Calculated properties

hexagonal CrAu<sub>2</sub> (space group #194)
functional: HSE
remark: not the ground state
N(E) within ~0.2 eV of E<sub>F</sub>: 0.311 states/eV per atom
spin polarisation in the vicinity of the Fermi level: 17.49 %
highest spin moment of any atom: 4.208 μ_B

FeCo4Mn (space group P6/mmm), +2.4% uniaxial strain along [0001], other dimensions held
functional: LDA
remark: doubtful
N(E) within ~0.2 eV of E<sub>F</sub>: 1.171 states/eV per atom
spin polarisation in the vicinity of the Fermi level: -29.67 %
highest spin moment of any atom: 2.583 μ_B

TaNbCTe2 (space group C2/m)
functional: BEEF-vdW
N(E) within ~0.2 eV of E<sub>F</sub>: 0.255 states/eV per atom

trigonal BaLa (space group #164)
functional: GGA-PBEsol
N(E) within ~0.2 eV of E<sub>F</sub>: 1.732 states/eV per atom
modulus of rigidity (Hill average): 7.64 GPa
E<sub>Hill</sub>: 19.65 GPa
elastic stiffness c11: 28.12 GPa
elastic stiffness c12: 11.74 GPa
elastic stiffness c13: 6.18 GPa

cubic RhCd (space group #198)
functional: r²SCAN
N(E) within ~0.2 eV of E<sub>F</sub>: 0.900 states/eV per atom

cubic HfZn<sub>3</sub> (space group #221), fixed NbZn<sub>3</sub> cell
functional: LDA
N(E) within ~0.2 eV of E<sub>F</sub>: 0.552 states/eV per atom
mean Fermi velocity ⟨v<sub>F</sub>⟩: 5.008 10⁵ m/s
modulus of rigidity (Hill average): 66.56 GPa
E<sub>Hill</sub>: 176.6 GPa
elastic stiffness c11: 213.1 GPa
elastic stiffness c12: 147.8 GPa

orthorhombic Ru<sub>2</sub>ZrN (space group #65)
functional: r²SCAN
N(E) within ~0.2 eV of E<sub>F</sub>: 0.632 states/eV per atom

orthorhombic TaPd<sub>2</sub> (space group #71)
functional: SCAN+rVV10
N(E) within ~0.2 eV of E<sub>F</sub>: 0.551 states/eV per atom
mean Fermi velocity ⟨v<sub>F</sub>⟩: 5.554 10⁵ m/s

hexagonal MoRh<sub>5</sub> (space group #189), fixed MoPd<sub>5</sub> cell
functional: r²SCAN
N(E) within ~0.2 eV of E<sub>F</sub>: 1.179 states/eV per atom
Drude plasma energy ħω_p averaged over directions: 5.006 eV
in-plane Drude plasma frequency: 4.450 eV
ω<sub>p</sub> ∥ c: 5.965 eV
(ρλ)_avg over directions: 7.865 10⁻¹⁶ Ω m²
product of resistivity and electron mean free path in the ab plane: 10.57 10⁻¹⁶ Ω m²

trigonal HfTiVN<sub>3</sub> (space group #156), +1.6% isotropic strain within the (0001) plane
functional: WC
N(E) within ~0.2 eV of E<sub>F</sub>: 0.522 states/eV per atom
strain energy E<sub>s</sub>: 7.124 meV per atom
⟨σ<sub>∥</sub>⟩ (tension positive): 6.966 GPa

tetragonal ordered Pt<sub>3</sub>In<sub>0.5</sub>Al<sub>0.5</sub> (space group #123)
functional: HSE
N(E) within ~0.2 eV of E<sub>F</sub>: 0.570 states/eV per atom
modulus of rigidity (Hill average): 79.60 GPa
E<sub>Hill</sub>: 214.3 GPa
elastic stiffness c11: 313.4 GPa
elastic stiffness c12: 198.4 GPa
elastic stiffness c13: 186.9 GPa

monoclinic CaSb<sub>2</sub> (space group #11)
functional: HISS
remark: doubtful: it relaxed to a cell whose proportions differ from the given one's by over 8%
N(E) within ~0.2 eV of E<sub>F</sub>: 0.090 states/eV per atom

tetragonal TiTaCu (space group #129), fixed TiWCu cell
functional: LDA
N(E) within ~0.2 eV of E<sub>F</sub>: 0.886 states/eV per atom

orthorhombic Mo<sub>2</sub>TiSi<sub>3</sub> (space group #38), uniaxial strain ∥ [010]: -1.5%
functional: r2SCAN+SOC
N(E) within ~0.2 eV of E<sub>F</sub>: 0.135 states/eV per atom

tetragonal La<sub>4</sub>P<sub>3</sub>Se (space group #139)
functional: optB86b-vdW
N(E) within ~0.2 eV of E<sub>F</sub>: 0.265 states/eV per atom

Mo3RuN4 (space group P-3m1)
functional: LDA
N(E) within ~0.2 eV of E<sub>F</sub>: 0.591 states/eV per atom